DFT results

compound; symmetry; system; method; remark; result
(010) AgSn2Se3 surface; Immm; 8.6 Å slab; r2SCAN; -; surface energy 0.31 J/m2
(0001) CoAl3 surface; P6_3/mmc; 7.5 Å slab; r2SCAN+rVV10; -; WF 3.60 eV
Cs2MnCl4Br2; I4/mmm; -; PBEsol; doubtful; directionally averaged hole effective mass (harmonic mean) 1.409 m₀
RhAu4; I4/m; -; PBEsol; -; K_0 193 GPa